Calculated properties

hexafluorobutadiene adsorbed on bare anatase TiO2(101) (coverage 0.86 per nm², intact) was studied in ωB97M-V//r²SCAN+rVV10 (remark: not checked against measurements; at best metastable, as a reacted form is lower in r2SCAN+rVV10), where its ΔE_ads (negative means binding) equals -0.87 eV.
Within r²SCAN+rVV10//rev-vdW-DF2, ruthenium acetylacetonate Ru(acac)3 on ruthenium (0001) precovered with silicon at 12.6 atoms/nm² (1.59 nm² cell, acac: acetylacetonate) (remark: the same calculation in rev-vdW-DF2 missed its lab check on clean surfaces; the surface itself rearranges; an adsorbed state may be short-lived; the layer has a lower arrangement that the search missed; the search may have missed a lower arrangement of the layer) is found to have a binding energy to the surface (negative if bound) of -0.98 eV.
Within RPA@PBEsol//r²SCAN+rVV10, EtSH adsorbed on amorphous HfO2 with 6.7 OH per nm² (molecular adsorption, coverage 0.84 nm⁻²) (remark: not checked against measurements; one small patch, and a learned potential made the glass) is found to have a ΔE_ads (negative means binding) of -0.74 eV.
AlBr3 adsorbed on Al-terminated Al3Ta(110) was studied in optB88-vdW//rev-vdW-DF2 (remark: the same calculation in rev-vdW-DF2 missed its lab check), where its binding energy to the surface (negative if bound) equals -2.39 eV and its ΔEf (vs. Al(s), HBr(g), H2(g)) equals -5.65 eV.
SiMe3(NEt2) adsorbed on 4H-SiC(0001), with one OH on each top Si atom (coverage 1.02 per nm², intact) was studied in ωB97M-V//r²SCAN+rVV10 (remark: not checked against measurements; an idealized termination), where its ΔE_ads (negative means binding) equals -0.68 eV.
Within optB88-vdW//rev-vdW-DF2, CO adsorbed on O-precovered Rh(111) with 4.0 O atoms per nm² (1.01 nm² surface supercell) (remark: the same calculation in rev-vdW-DF2 missed its lab check on clean surfaces; the search may have missed a lower arrangement of the layer) is found to have a binding energy to the surface (negative if bound) of -1.89 eV and a ΔE_ads relative to the clean surface (positive = weaker adsorption) of 0.12 eV.
Within RPBE-D3//r²SCAN+rVV10, WCl6 adsorbed at the bare (-111) face of monoclinic ZrO2 (molecular adsorption, coverage 0.75 nm⁻²) (remark: not checked against measurements; at best metastable, as a reacted form is lower in r2SCAN+rVV10; a bond of the surface opens) is found to have a ΔE_ads (negative means binding) of -1.06 eV.
Within rev-vdW-DF2, atomic chlorine adsorbed on the Si-terminated (210) surface of TiSi (b < c < a setting) (remark: this method missed its lab check) is found to have a binding energy to the surface (negative if bound) of -3.74 eV and a formation energy ΔEf with respect to gaseous HCl and H2 of -1.46 eV.